According to DFT (r2SCAN), CrMn$_3$ in P4/mmm has a m(Cr) of -3.17 μ_B.